Computed values

Task: estimate the r²SCAN result for the metal atom (of those within 4 Å) whose 1s level changes most at interstitial H (charge +1) in amorphous In-Ga-Zn oxide (In:Ga:Zn = 10:1:1) (remark: such values missed their lab check, which had only other elements; a learned potential made the glass; some sites aren't minima in HSE06; some sites include a lasting rearrangement of the glass).
Answer: average magnitude of C_Q = e²qQ/h for ¹¹⁵In over 22 sites where the species is In 183 MHz, magnitude of the ¹¹⁵In NQCC C_Q, lowest of 22 In-occupied sites 59 MHz, upper end of the range of ¹¹⁵In C_Q magnitudes at 22 indium sites 287 MHz, 1σ width of the distribution of indium-115 quadrupolar coupling (C_Q) magnitudes over 22 In sites 67 MHz, ¹¹⁵In NMR quadrupolar coupling magnitude abs(C_Q), averaged over the 8 sites with 5 In–O bonds each 203 MHz and ¹¹⁵In NMR quadrupolar coupling magnitude abs(C_Q), averaged over the 13 sites with 6 In–O bonds each 168 MHz

Task: estimate the r2SCAN on r2SCAN+rVV10 geometries result for an O atom (in HO2; bonded to O, and to Ga of the surface) of reacted H2O2 (split into HO2 (on Ga) and H (on N)) on bare (10-10) face of GaN (surface coverage 1.01 nm⁻²) (remark: other products may be lower).
Answer: atoms-in-molecules (AIM) charge on O in the ground state -0.57 e